Relaxed structures from a DFT study of a Ga dangling bond (backed by three N) near the interface of SiO2 on the polar faces of Al0.25Ga0.75N

They can include metastable forms and reference structures, such as a clean host or a free molecule. Learned potentials proposed many of the starting structures, and made any amorphous part.

A reaction's end (Al20ClGa59H7N75O73Si33), relaxed in r2SCAN:
268
Lattice="11.4786 0 0 -0.4415 11.4701 0 0.8757 -0.6175 24.9292" pbc="T T T"
N 2.252 8.841 0.427
N 8.447 7.182 0.493
N 4.575 11.053 0.563
N 9.35 4.157 0.661
N 6.195 4.893 0.724
N 3.249 5.718 0.691
N 0.109 6.447 0.672
N 5.38 7.926 0.661
N 1.82 0.41 0.85
N 7.171 1.902 0.845
N 0.982 3.394 0.823
N 10.704 9.56 0.823
N 7.732 10.317 0.816
N 10.322 1.137 0.913
N 4.078 2.699 0.936
Ga 7.98 5.405 1.237
Ga 1.871 7.029 1.235
Ga 10.244 7.71 1.213
Ga 4.047 9.291 1.191
Ga 6.742 0.082 1.323
Ga 3.69 0.846 1.275
Ga 11.102 4.699 1.308
Ga 7.167 8.514 1.292
Al 0.998 10.062 1.262
Al 0.541 1.658 1.439
Ga 8.956 2.393 1.38
Ga 2.732 3.979 1.401
Al 4.971 6.171 1.353
Al 9.432 10.854 1.405
Ga 5.857 3.169 1.476
N 7.971 5.446 3.222
N 1.915 7.01 3.226
N 10.215 7.719 3.19
N 7.096 8.484 3.237
N 4.047 9.221 3.193
N 1.04 9.982 3.18
N 6.711 0.09 3.273
N 3.664 0.854 3.255
N 0.566 1.649 3.303
N 8.906 2.408 3.324
N 2.747 3.999 3.334
N 11.109 4.69 3.256
N 4.947 6.215 3.255
N 9.38 10.795 3.28
N 5.846 3.206 3.388
Ga 1.889 0.329 3.85
Ga 0.106 6.48 3.843
Al 5.36 7.984 3.843
Ga 10.716 9.501 3.83
Ga 10.257 1.127 3.891
Ga 7.141 1.874 3.946
Ga 4.059 2.654 3.917
Ga 0.973 3.444 3.922
Ga 9.33 4.211 3.897
Al 6.255 4.972 3.904
Al 3.203 5.746 3.885
Ga 8.45 7.219 3.862
Al 2.322 8.756 3.851
Ga 7.593 10.275 3.884
Ga 4.508 11.018 3.884
N 1.864 0.34 5.801
N 10.236 1.118 5.825
N 9.373 4.217 5.845
N 6.251 4.965 5.801
N 3.166 5.75 5.789
N 0.121 6.449 5.817
N 8.446 7.237 5.812
N 5.34 8.02 5.755
N 2.336 8.732 5.778
N 10.692 9.509 5.78
N 7.538 10.308 5.84
N 4.521 11.002 5.849
N 7.11 1.839 5.885
N 4.043 2.648 5.857
N 0.931 3.455 5.856
Ga 3.636 0.842 6.449
Ga 0.532 1.634 6.416
Ga 8.9 2.405 6.425
Ga 2.723 3.955 6.449
Al 11.111 4.701 6.427
Al 1.861 6.976 6.394
Ga 10.226 7.727 6.408
Al 4.07 9.253 6.426
Ga 0.982 10.018 6.401
Ga 9.343 10.787 6.393
Al 6.678 0.085 6.455
Ga 5.814 3.184 6.488
Ga 8.004 5.457 6.493
Ga 4.939 6.24 6.489
Ga 7.103 8.5 6.46
N 6.651 0.102 8.349
N 8.887 2.395 8.346
N 11.104 4.679 8.314
N 1.862 6.952 8.296
N 4.101 9.223 8.342
N 9.325 10.781 8.332
N 3.59 0.88 8.399
N 0.543 1.6 8.358
N 2.755 3.911 8.395
N 7.954 5.432 8.447
N 10.186 7.742 8.351
N 7.059 8.468 8.422
N 0.968 10.069 8.371
N 5.771 3.22 8.451
N 4.984 6.233 8.483
Al 1.853 0.374 8.913
Ga 10.207 1.111 8.912
Ga 0.055 6.473 8.919
Ga 2.312 8.743 8.883
Ga 10.64 9.515 8.95
Ga 7.119 1.896 8.999
Al 4.035 2.646 8.994
Ga 0.963 3.414 8.985
Ga 9.338 4.171 9.005
Ga 3.201 5.686 9.046
Ga 7.54 10.278 8.953
Ga 4.459 11.031 9.045
Al 6.246 4.944 9.137
Ga 8.43 7.222 9.077
Al 5.353 7.994 9.124
N 1.793 0.377 10.806
N 10.193 1.122 10.845
N 11.565 6.509 10.837
N 2.261 8.717 10.843
N 7.183 1.893 10.93
N 3.999 2.639 10.852
N 0.929 3.333 10.933
N 9.367 4.104 10.926
N 10.641 9.549 10.945
N 7.556 10.29 10.87
N 3.131 5.732 11.042
N 8.46 7.225 11.019
N 4.405 10.985 11.031
N 6.261 4.932 11.102
N 5.299 8.043 11.085
Ga 0.964 10.047 11.191
Al 1.799 6.972 11.257
Al 0.452 1.578 11.352
Ga 9.29 10.822 11.407
Ga 6.655 0.12 11.524
Al 8.914 2.373 11.524
Ga 11.138 4.694 11.492
Ga 3.58 0.897 11.569
Ga 5.77 3.084 11.59
Ga 7.144 8.528 11.647
Ga 2.692 3.875 11.678
Ga 8.111 5.408 11.702
Ga 10.234 7.73 11.707
Al 3.912 9.241 11.709
Ga 4.923 6.22 11.818
O 11.632 1.102 13.1
O 5.412 2.21 13.152
O 9.23 2.173 13.233
H 2.707 3.796 13.202
O 11.46 5.18 13.212
H 10.495 7.901 13.208
O 6.93 -0.11 13.276
O 3.115 9.027 13.268
O 8.79 5.333 13.392
O 7.574 8.902 13.398
H 1.004 0.941 13.603
Cl 2.886 0.578 13.68
O 4.983 6.201 13.651
O 9.083 11.072 13.72
Si 10.157 1.126 13.977
Si 7.505 10.38 14.013
Si 10.188 5.27 14.195
Si 5.477 2.395 14.741
Si 3.26 9.151 14.887
O 6.628 3.535 14.962
Si 4.36 6.304 15.138
O 4.428 10.234 15.067
O 10.337 3.99 15.186
O 10.264 6.547 15.225
O 4.013 2.822 15.277
O 3.112 5.251 15.272
O 10.733 1.463 15.435
O 3.696 7.728 15.451
O 5.901 1.119 15.638
O 1.349 3.161 15.616
O 7.029 10.455 15.558
O 1.935 9.51 15.792
Si 2.855 3.765 15.852
Si 5.527 11.01 15.936
Si 11.256 2.948 15.976
O 8.047 5.493 16.092
Si 7.403 3.995 16.286
O 5.431 6.187 16.378
Si 9.174 6.648 16.404
O 8.769 8.227 16.594
O 10.994 9.693 16.71
O 8.451 2.88 16.815
Si 1.064 9.403 17.163
O 3.044 3.823 17.436
Si 9.561 9.384 17.428
O 6.31 4.067 17.494
O 5.153 10.668 17.46
O 10.913 3.017 17.566
O 8.656 10.707 17.728
Si 5.865 5.587 17.832
O 9.742 6.224 17.863
O 1.142 7.968 17.964
Si 9.384 2.901 18.151
O 1.56 10.562 18.215
O 7.163 6.205 18.637
Si 3.26 4.645 18.787
O 4.581 5.591 18.799
O 9.976 8.886 18.919
Si 5.548 -0.361 19.008
O 9.224 1.541 18.987
O 1.991 5.614 18.999
Si 8.698 5.744 19.014
Si 8.625 0.048 19.079
O 8.92 4.133 19.109
O 4.597 0.947 19.179
O 7.051 0.11 19.333
Si 1.52 7.121 19.316
Si 1.789 -0.336 19.728
O 2.155 1.229 19.903
O 3.469 3.473 19.86
O 4.617 9.795 19.854
O 2.751 7.899 20.013
Si 3.635 1.892 20.097
Si 10.09 9.819 20.246
O 11.303 10.872 20.168
O 9.114 6.453 20.397
O 11.763 6.888 20.369
O 8.774 10.732 20.373
Si 3.396 9.19 20.74
O 2.278 10.358 20.799
Si 10.376 7.124 21.154
O 10.246 8.718 21.397
O 4.3 1.91 21.563
O 5.769 -0.243 22.083
O 3.677 8.729 22.284
Si 5.224 1.158 22.62
O 10.219 6.479 22.676
O 6.17 8.628 23.129
O 5.326 4.184 23.209
O 1.567 7.304 23.195
O 8.758 4.11 23.345
O 11.481 4.224 23.272
O 2.725 4.708 23.311
O 6.42 1.935 23.398
O 10.142 1.904 23.364
O 7.408 6.257 23.378
O 8.168 -0.559 23.549
O 1.515 0.888 23.474
O 4.672 6.606 23.506
O 8.737 8.333 23.524
Si 2.675 8.396 23.535
Ga 5.986 10.357 23.511
Ga 1.152 5.571 23.643
O 10.306 10.36 23.615
O 4.104 0.62 23.749
Ga 6.996 3.724 23.709
Si 8.963 6.753 23.68
O 1.936 9.86 23.651
Si 10.176 3.452 23.771
Si 4.176 5.077 23.814
Si 6.142 7.228 23.809
Ga 11.248 0.602 23.86
Si 2.67 -0.062 24.017
Si 8.83 9.859 23.974
H 8.004 1.258 24.748
H 1.885 2.763 24.727
H 11.528 9.036 24.73
H 5.054 2.137 24.854

A reaction's end (Al20ClGa59H7N75O73Si33), relaxed in r2SCAN:
268
Lattice="11.4786 0 0 -0.4415 11.4701 0 0.8757 -0.6175 24.9292" pbc="T T T"
N 2.278 8.848 0.431
N 8.472 7.193 0.487
N 4.606 11.063 0.556
N 9.378 4.166 0.656
N 6.222 4.904 0.725
N 3.281 5.728 0.688
N 0.139 6.453 0.672
N 5.407 7.941 0.656
N 7.198 1.914 0.843
N 1.013 3.401 0.822
N 10.726 9.565 0.823
N 7.76 10.334 0.81
N 1.844 0.413 0.866
N 10.35 1.145 0.908
N 4.109 2.709 0.937
Ga 8.009 5.416 1.234
Ga 1.901 7.034 1.237
Ga 10.27 7.715 1.212
Ga 4.077 9.305 1.189
Ga 6.768 0.092 1.32
Ga 3.723 0.854 1.268
Ga 11.131 4.706 1.305
Ga 7.195 8.529 1.287
Al 1.023 10.065 1.264
Al 0.568 1.667 1.44
Ga 8.984 2.402 1.377
Ga 2.764 3.988 1.399
Al 5.001 6.185 1.353
Al 9.46 10.863 1.404
Ga 5.887 3.18 1.481
N 8.005 5.454 3.22
N 1.951 7.01 3.227
N 10.247 7.72 3.188
N 7.131 8.492 3.232
N 4.085 9.229 3.192
N 1.075 9.98 3.178
N 6.747 0.096 3.27
N 3.706 0.861 3.252
N 0.6 1.656 3.301
N 8.939 2.415 3.321
N 2.785 4.005 3.333
N 11.143 4.694 3.251
N 4.984 6.224 3.258
N 9.413 10.8 3.276
N 5.882 3.214 3.393
Ga 1.93 0.332 3.833
Ga 0.14 6.482 3.84
Al 5.4 7.994 3.846
Al 2.363 8.758 3.847
Ga 10.748 9.504 3.824
Ga 10.29 1.132 3.886
Ga 7.176 1.877 3.945
Ga 4.095 2.659 3.922
Ga 1.01 3.451 3.915
Ga 9.365 4.218 3.895
Al 6.294 4.979 3.906
Al 3.242 5.749 3.888
Ga 8.482 7.226 3.864
Ga 7.628 10.282 3.886
Ga 4.548 11.025 3.887
N 1.916 0.337 5.778
N 10.277 1.121 5.816
N 0.975 3.46 5.847
N 9.413 4.224 5.842
N 6.297 4.969 5.806
N 3.212 5.746 5.798
N 0.161 6.444 5.815
N 8.48 7.243 5.816
N 5.391 8.027 5.761
N 2.387 8.727 5.771
N 10.73 9.507 5.769
N 7.58 10.313 5.84
N 7.148 1.837 5.883
N 4.084 2.652 5.869
N 4.57 11.006 5.854
Ga 3.679 0.837 6.446
Ga 0.585 1.629 6.386
Ga 8.938 2.409 6.414
Al 11.152 4.694 6.429
Al 1.901 6.975 6.382
Ga 10.265 7.725 6.4
Al 4.119 9.257 6.429
Ga 1.026 10.016 6.373
Ga 9.385 10.789 6.392
Al 6.727 0.084 6.474
Ga 5.864 3.186 6.488
Ga 2.757 3.953 6.455
Ga 8.05 5.464 6.503
Ga 4.99 6.249 6.486
Ga 7.15 8.515 6.482
N 0.617 1.584 8.309
N 8.925 2.402 8.325
N 11.149 4.65 8.323
N 1.902 6.944 8.285
N 10.229 7.724 8.338
N 4.158 9.23 8.347
N 1.024 10.055 8.322
N 9.385 10.784 8.323
N 6.714 0.097 8.376
N 3.642 0.875 8.4
N 2.786 3.905 8.424
N 5.828 3.222 8.455
N 8.002 5.44 8.462
N 5.039 6.247 8.49
N 7.114 8.494 8.452
Al 1.895 0.347 8.905
Ga 10.284 1.133 8.875
Ga 0.089 6.453 8.906
Ga 2.36 8.746 8.851
Ga 10.704 9.504 8.918
Ga 7.182 1.891 9.018
Al 4.097 2.637 8.958
Ga 0.975 3.352 9.001
Ga 9.375 4.156 9.014
Ga 3.253 5.704 8.997
Ga 7.626 10.298 9.021
Al 6.295 4.949 9.142
Ga 8.475 7.237 9.095
Al 5.409 8.013 9.146
Ga 4.516 11.039 9.063
N 10.306 1.2 10.743
N 1.857 0.296 10.777
N 4.064 2.654 10.833
N 0.127 6.468 10.828
N 2.331 8.675 10.794
N 9.408 4.091 10.94
N 10.722 9.499 10.87
N 7.246 1.894 10.955
N 0.962 3.248 10.999
N 3.184 5.723 11.035
N 8.493 7.245 11.041
N 7.702 10.335 10.957
N 6.306 4.94 11.116
N 5.348 8.071 11.12
N 4.459 11.014 11.062
Al 1.834 6.959 11.205
Ga 1.027 9.987 11.217
Ga 2.719 3.876 11.358
Ga 9.517 10.903 11.404
Al 9.015 2.328 11.539
Ga 11.174 4.66 11.495
Ga 6.746 0.122 11.596
Ga 3.597 0.908 11.557
Al 0.53 1.388 11.606
Ga 5.848 3.082 11.596
Ga 8.169 5.416 11.69
Ga 10.285 7.739 11.684
Ga 7.22 8.584 11.73
Al 3.93 9.269 11.692
Ga 4.995 6.245 11.835
O 11.172 0.199 12.876
O 5.352 2.201 13.128
O 9.297 1.961 13.223
O 11.568 5.139 13.219
H 10.565 7.905 13.184
O 2.957 9.205 13.192
H 2.867 4.063 13.336
H 2.155 4.342 13.273
O 6.865 -0.114 13.358
Cl 2.348 1.34 13.41
O 8.891 5.357 13.358
O 7.458 8.909 13.516
O 4.923 6.138 13.67
Si 10.14 0.839 14.027
Si 10.269 5.264 14.182
Si 7.318 10.354 14.238
O 8.799 11.041 14.489
Si 5.449 2.501 14.702
O 6.668 3.577 14.844
Si 3.137 9.307 14.813
O 3.967 10.67 14.98
O 4.014 3.134 15.122
O 10.337 3.968 15.146
O 11.039 1.474 15.218
Si 4.393 6.47 15.168
O 10.339 6.538 15.211
O 3.953 8.011 15.28
O 3.075 5.519 15.457
O 1.388 3.392 15.641
O 5.772 1.267 15.697
O 6.525 10.309 15.658
O 1.825 9.379 15.769
Si 5.607 -0.324 15.944
Si 11.321 2.94 15.882
Si 2.884 3.964 15.908
O 8.063 5.516 16.016
Si 7.422 4.021 16.191
Si 9.198 6.651 16.344
O 5.431 6.325 16.427
O 8.744 8.215 16.495
O 8.44 2.881 16.714
O 10.953 9.692 16.688
Si 1.002 9.394 17.165
Si 9.503 9.38 17.343
O 6.298 4.104 17.37
O 4.682 10.786 17.435
O 10.911 2.912 17.464
O 3.172 3.808 17.467
O 8.591 10.698 17.596
Si 5.882 5.603 17.82
O 9.755 6.236 17.81
Si 9.38 2.859 18.043
O 1.1 7.981 17.995
O 1.506 10.575 18.191
O 7.196 6.177 18.617
Si 3.283 4.65 18.826
O 4.635 5.551 18.843
O 9.87 8.87 18.845
Si 8.534 0.022 18.941
O 9.14 1.513 18.884
O 2.007 5.628 18.948
Si 5.395 -0.314 18.977
O 8.958 4.103 19.007
Si 8.735 5.713 18.961
O 6.951 0.057 19.099
O 4.564 1.042 19.288
Si 1.518 7.12 19.318
Si 1.704 -0.351 19.715
O 3.357 3.499 19.937
O 4.535 9.85 19.864
O 2.091 1.205 19.951
O 2.769 7.867 20.013
O 11.199 10.866 20.099
Si 3.542 1.92 20.187
Si 9.983 9.809 20.165
O 8.654 10.713 20.256
O 9.15 6.38 20.363
O 11.776 6.894 20.385
Si 3.339 9.192 20.738
O 2.154 10.294 20.785
Si 10.363 7.119 21.13
O 10.156 8.713 21.323
O 4.194 1.934 21.662
O 5.796 -0.192 22.058
O 3.667 8.762 22.281
Si 5.211 1.178 22.635
O 10.221 6.502 22.661
O 6.176 8.65 23.119
O 5.362 4.231 23.185
O 1.585 7.309 23.198
O 8.777 4.113 23.342
O 11.496 4.246 23.261
O 2.752 4.716 23.313
O 10.178 1.916 23.358
O 6.405 1.963 23.408
O 7.423 6.275 23.373
O 8.191 -0.542 23.537
O 1.552 0.894 23.482
O 4.68 6.635 23.508
Si 2.69 8.401 23.544
O 8.745 8.351 23.527
Ga 6.006 10.385 23.484
Ga 1.179 5.577 23.644
O 10.329 10.37 23.597
Ga 7.015 3.745 23.71
Si 8.977 6.771 23.677
O 1.934 9.857 23.677
O 4.145 0.571 23.782
Si 10.199 3.463 23.766
Si 4.203 5.098 23.81
Si 6.158 7.25 23.803
Ga 11.278 0.609 23.855
Si 2.689 -0.069 24.037
Si 8.853 9.877 23.968
H 8.031 1.271 24.747
H 1.919 2.769 24.726
H 11.554 9.04 24.731
H 5.101 2.148 24.856

A reaction's end (Al20ClGa59H7N75O73Si33), relaxed in r2SCAN:
268
Lattice="11.4786 0 0 -0.4415 11.4701 0 0.8757 -0.6175 24.9292" pbc="T T T"
N 2.259 8.819 0.424
N 8.455 7.161 0.48
N 4.579 11.035 0.56
N 9.358 4.136 0.66
N 6.202 4.872 0.724
N 3.255 5.696 0.691
N 0.117 6.424 0.67
N 5.386 7.905 0.657
N 7.178 1.88 0.845
N 0.99 3.371 0.824
N 10.711 9.538 0.815
N 7.737 10.295 0.809
N 1.827 0.388 0.85
N 10.33 1.115 0.91
N 4.086 2.678 0.941
Ga 7.988 5.387 1.231
Ga 1.877 7.007 1.233
Ga 10.25 7.689 1.206
Ga 4.053 9.271 1.186
Ga 6.747 0.059 1.317
Ga 3.697 0.825 1.276
Ga 11.111 4.677 1.307
Al 4.977 6.151 1.35
Ga 7.175 8.491 1.284
Al 1.005 10.04 1.256
Al 0.548 1.636 1.439
Ga 8.964 2.371 1.377
Ga 2.739 3.957 1.403
Al 9.44 10.831 1.397
Ga 5.865 3.148 1.477
N 7.981 5.425 3.219
N 1.922 6.986 3.225
N 10.223 7.695 3.182
N 7.106 8.46 3.23
N 4.055 9.2 3.189
N 1.048 9.958 3.173
N 6.72 0.065 3.27
N 3.673 0.832 3.26
N 0.577 1.625 3.304
N 8.918 2.383 3.321
N 2.755 3.976 3.339
N 11.119 4.665 3.256
N 4.954 6.194 3.252
N 9.391 10.77 3.272
N 5.854 3.183 3.39
Ga 1.897 0.301 3.847
Ga 0.112 6.457 3.84
Al 5.37 7.963 3.837
Al 2.33 8.734 3.846
Ga 10.726 9.475 3.828
Ga 10.267 1.099 3.888
Ga 7.153 1.85 3.937
Ga 4.066 2.632 3.921
Ga 0.981 3.418 3.926
Ga 9.34 4.187 3.893
Al 6.264 4.952 3.897
Al 3.21 5.724 3.884
Ga 8.461 7.198 3.861
Ga 7.606 10.25 3.878
Ga 4.519 10.995 3.883
N 5.351 7.998 5.748
N 1.876 0.308 5.799
N 10.251 1.086 5.822
N 9.383 4.191 5.841
N 6.259 4.945 5.794
N 3.173 5.726 5.792
N 0.126 6.424 5.812
N 8.458 7.218 5.812
N 2.345 8.708 5.769
N 10.708 9.48 5.776
N 7.557 10.283 5.832
N 7.125 1.815 5.875
N 4.05 2.627 5.87
N 0.941 3.426 5.866
N 4.535 10.98 5.854
Al 6.703 0.061 6.447
Ga 3.641 0.813 6.442
Ga 0.545 1.595 6.416
Ga 8.918 2.375 6.417
Al 11.119 4.68 6.426
Al 1.863 6.958 6.384
Ga 10.239 7.706 6.422
Al 4.076 9.224 6.421
Ga 0.993 9.986 6.412
Ga 9.362 10.753 6.399
Ga 5.836 3.161 6.47
Ga 2.728 3.937 6.453
Ga 8.015 5.436 6.482
Ga 4.949 6.223 6.481
Ga 7.113 8.481 6.459
N 6.692 0.08 8.341
N 8.91 2.36 8.334
N 11.111 4.648 8.314
N 1.857 6.935 8.274
N 4.108 9.194 8.333
N 9.355 10.74 8.333
N 3.601 0.854 8.408
N 0.563 1.548 8.362
N 5.793 3.195 8.436
N 2.755 3.895 8.429
N 7.956 5.407 8.43
N 10.2 7.717 8.365
N 7.066 8.453 8.419
N 0.985 10.036 8.376
N 4.988 6.219 8.48
Al 1.863 0.319 8.941
Ga 10.222 1.066 8.929
Al 4.069 2.622 8.932
Ga 2.315 8.706 8.919
Ga 7.15 1.875 8.996
Ga 0.932 3.355 8.952
Ga 9.334 4.141 8.988
Ga 3.189 5.725 9.02
Ga 0.07 6.447 8.953
Ga 10.669 9.486 8.998
Ga 7.582 10.25 8.97
Ga 4.501 10.997 8.985
Al 6.251 4.926 9.122
Ga 8.432 7.2 9.069
Al 5.363 7.981 9.127
N 10.222 1.083 10.834
N 4.03 2.63 10.836
N 2.3 8.658 10.841
N 1.852 0.314 10.864
N 7.209 1.886 10.932
N 9.351 4.07 10.897
N 11.561 6.455 10.852
N 7.607 10.266 10.886
N 0.932 3.263 10.954
N 3.125 5.72 11.041
N 8.422 7.195 10.998
N 10.683 9.514 10.993
N 4.469 10.989 10.967
N 6.248 4.906 11.078
N 5.291 8.04 11.099
Ga 2.685 3.898 11.231
Ga 1.017 9.963 11.328
Ga 3.629 0.85 11.387
Ga 6.716 0.1 11.497
Al 0.466 1.48 11.482
Al 8.963 2.338 11.54
Ga 11.103 4.657 11.471
Al 1.754 6.964 11.529
Ga 9.34 10.8 11.517
Ga 5.823 3.073 11.607
Ga 8.098 5.38 11.677
Ga 10.214 7.68 11.706
Ga 7.149 8.516 11.669
Al 3.91 9.283 11.667
Ga 4.937 6.207 11.814
O 11.719 0.91 13.106
O 5.33 2.206 13.147
O 9.33 2.134 13.228
O 11.304 4.855 13.233
H 10.164 7.818 13.218
O 3.07 9.625 13.185
O 6.911 -0.041 13.264
H 2.74 0.758 13.32
H 3.366 1.176 13.437
O 8.659 5.242 13.396
O 7.455 8.937 13.432
O 5.003 6.08 13.635
Cl 1.439 7.24 13.597
O 9.073 11.043 13.678
Si 10.323 1.077 13.923
Si 7.471 10.435 14.013
Si 10.059 5.157 14.196
Si 5.396 2.479 14.735
Si 3.241 9.365 14.798
O 6.53 3.628 14.937
O 3.85 2.884 15.091
Si 4.376 6.411 15.093
O 3.9 7.945 15.118
O 4.296 10.53 15.112
O 10.182 6.5 15.151
O 10.176 3.977 15.299
O 3.117 5.376 15.337
O 10.759 1.465 15.431
O 6.972 10.566 15.551
O 5.847 1.276 15.714
O 1.271 3.33 15.657
Si 2.803 3.867 15.847
O 1.945 9.521 15.79
Si 5.935 -0.319 15.965
Si 11.193 2.953 15.993
O 7.967 5.535 16.09
Si 7.33 4.036 16.276
O 5.371 6.357 16.402
Si 9.141 6.655 16.365
O 8.778 8.247 16.562
O 10.996 9.714 16.714
O 8.329 2.894 16.841
Si 1.066 9.418 17.154
O 3.129 3.813 17.409
Si 9.56 9.394 17.42
O 6.208 4.149 17.45
O 5.169 10.722 17.476
O 10.838 2.987 17.585
O 8.643 10.706 17.739
Si 5.821 5.678 17.818
O 9.708 6.226 17.827
O 1.143 7.971 17.939
Si 9.303 2.905 18.149
O 1.576 10.563 18.215
O 7.134 6.254 18.628
Si 3.267 4.65 18.769
O 4.553 5.642 18.811
O 1.972 5.597 18.94
O 9.973 8.883 18.908
Si 5.543 -0.365 19.035
O 9.146 1.552 19.001
Si 8.666 5.766 18.989
Si 8.61 0.038 19.098
O 8.856 4.153 19.1
O 4.603 0.95 19.209
Si 1.506 7.104 19.284
O 7.044 0.065 19.398
Si 1.795 -0.338 19.728
O 3.465 3.48 19.85
O 4.594 9.773 19.84
O 2.159 1.226 19.916
O 2.729 7.875 20.004
Si 3.633 1.901 20.11
Si 10.099 9.813 20.237
O 11.307 10.87 20.154
O 11.751 6.859 20.336
O 9.098 6.47 20.372
O 8.789 10.729 20.383
Si 3.378 9.165 20.729
O 2.27 10.341 20.802
Si 10.371 7.113 21.131
O 10.268 8.708 21.385
O 4.294 1.925 21.579
O 5.757 -0.252 22.08
O 3.672 8.7 22.271
Si 5.22 1.152 22.622
O 10.213 6.458 22.649
O 6.166 8.613 23.129
O 5.334 4.168 23.208
O 1.565 7.285 23.195
O 8.763 4.094 23.347
O 11.484 4.207 23.269
O 2.731 4.687 23.31
O 6.423 1.917 23.401
O 10.146 1.886 23.364
O 7.409 6.239 23.37
O 8.168 -0.579 23.543
O 1.52 0.867 23.474
O 4.673 6.587 23.505
O 8.74 8.315 23.511
Si 2.679 8.373 23.529
Ga 5.985 10.345 23.501
Ga 1.159 5.55 23.641
O 10.308 10.342 23.612
Ga 7.002 3.706 23.708
Si 8.967 6.733 23.664
O 1.947 9.84 23.652
O 4.106 0.609 23.753
Si 10.182 3.433 23.77
Si 4.182 5.057 23.813
Si 6.145 7.209 23.805
Ga 11.252 0.583 23.856
Si 2.675 -0.081 24.018
Si 8.832 9.839 23.966
H 8.009 1.239 24.748
H 1.895 2.74 24.728
H 11.535 9.012 24.722
H 5.062 2.115 24.858
